tetragonal Tl2BiOF5 (I4mm, no. 107), on the lattice of Cs2BiOF5
functional: PBE0
remark: without LO-TO splitting
top optical phonon: 691 cm⁻¹

tetragonal CdCu (P4/mmm, no. 123)
functional: N12
remark: without LO-TO splitting
top optical phonon: 169 cm⁻¹

trigonal Hf2TiSe3Te3 (P3m1, no. 156), +4.5% uniaxial strain along [11-20]
functional: rVV10
remark: without LO-TO splitting
top optical phonon: 235 cm⁻¹

orthorhombic ordered Mg0.75Hg0.25O (Imm2, no. 44)
functional: PET-MAD-S 1.6+D3(BJ) (machine-learned potential)
remark: without LO-TO splitting
top optical phonon: 596 cm⁻¹

tetragonal TiV2Mn3 (P4/mmm, no. 123)
functional: r²SCAN
remark: doubtful; without LO-TO splitting
top optical phonon: 272 cm⁻¹

Mg4Pt2GaSi (P-6m2)
functional: PBEsol
remark: without LO-TO splitting
top optical phonon: 331 cm⁻¹

ZrPtSn (P-62m)
functional: HSE06
remark: without LO-TO splitting
top optical phonon: 208 cm⁻¹

CoPt3 (Pm-3m), +1.5% biaxial strain in the (001) plane
functional: PET-OMat-S (machine-learned potential)
remark: without LO-TO splitting
top optical phonon: 185 cm⁻¹

In2AlGaS4 (Cm)
functional: PBEsol
remark: without LO-TO splitting
top optical phonon: 464 cm⁻¹

monoclinic CuZnGaSe3 (Cm, no. 8)
functional: LDA
remark: without LO-TO splitting
top optical phonon: 267 cm⁻¹

MgSnF6 (Fm-3m)
functional: PBEsol
remark: without LO-TO splitting
top optical phonon: 639 cm⁻¹

trigonal SnGeSi (P-3m1, no. 164)
functional: HSE06
remark: without LO-TO splitting
top optical phonon: 433 cm⁻¹

rhombohedral ordered In0.25Ga0.25Al0.5N (R-3m, no. 166)
functional: PBEsol
remark: without LO-TO splitting
top optical phonon: 718 cm⁻¹

trigonal CaRhO6Br (P312, no. 149), on the lattice of CaRhO6I
functional: r²SCAN
remark: without LO-TO splitting
top optical phonon: 674 cm⁻¹

tetragonal Zr6AlSn (P4/mmm, no. 123)
functional: PET-OMAD-S (machine-learned potential)
remark: without LO-TO splitting
top optical phonon: 265 cm⁻¹

wurtzite BeO (P63mc), +4.5% shear strain between [1-100] and [11-20]
functional: r²SCAN
remark: without LO-TO splitting
top optical phonon: 898 cm⁻¹
experimental value: unstrained BeO (bromellite, P63mc): highest zone-centre phonon = 1097 cm⁻¹ (Raman)

trigonal ZrPb2S5Se (P3m1, no. 156)
functional: rVV10
remark: without LO-TO splitting
top optical phonon: 283 cm⁻¹

orthorhombic NiAgCu3 (Imm2, no. 44)
functional: PBEsol
remark: without LO-TO splitting
top optical phonon: 258 cm⁻¹

orthorhombic Sb2O5 (antimonic oxide) (Fdd2, no. 43), -2% biaxial strain in the (001) plane
functional: r²SCAN
remark: without LO-TO splitting
top optical phonon: 902 cm⁻¹

ZnCdSSe (Cm)
functional: PBEsol
remark: without LO-TO splitting
top optical phonon: 299 cm⁻¹

Heusler NbRu2Al
functional: PBEsol
remark: without LO-TO splitting
top optical phonon: 307 cm⁻¹

tetragonal SrLa2 (I4/mmm, no. 139)
functional: PET-OMat-S (machine-learned potential)
remark: without LO-TO splitting
top optical phonon: 99 cm⁻¹

TiHg (P4/nmm)
functional: PBEsol
remark: without LO-TO splitting
top optical phonon: 251 cm⁻¹

TlSe-type In0.5Ga0.5Te, -1% biaxial strain in the (110) plane
functional: PET-MAD-S 1.6 (machine-learned potential)
remark: without LO-TO splitting
top optical phonon: 231 cm⁻¹

Ga5AlP4As2 (P3m1), -1% uniaxial strain along [11-20]
functional: HSE06
remark: without LO-TO splitting
top optical phonon: 480 cm⁻¹

Zn4SeTe3 (P3m1)
functional: Stillinger-Weber (force field)
remark: without LO-TO splitting
top optical phonon: 307 cm⁻¹

tetragonal Ca2AgIn (P4/mmm, no. 123)
functional: PBEsol
remark: without LO-TO splitting
top optical phonon: 201 cm⁻¹

monoclinic In2Te (C2/m, no. 12), -1.5% biaxial strain in the (001) plane
functional: PBEsol
remark: without LO-TO splitting
top optical phonon: 124 cm⁻¹

CdZnS2 (R3m), -1.6% uniaxial strain along [0001]
functional: PBEsol
remark: without LO-TO splitting
top optical phonon: 330 cm⁻¹

monoclinic CdThBr6 (C2/m, no. 12)
functional: rVV10
remark: without LO-TO splitting
top optical phonon: 185 cm⁻¹

CsNbI6 (R-3m)
functional: PBEsol
remark: without LO-TO splitting
top optical phonon: 178 cm⁻¹

alpha-anhydrous magnesium chloride
functional: SevenNet-l3i5+D3(BJ) (machine-learned potential)
remark: without LO-TO splitting
top optical phonon: 331 cm⁻¹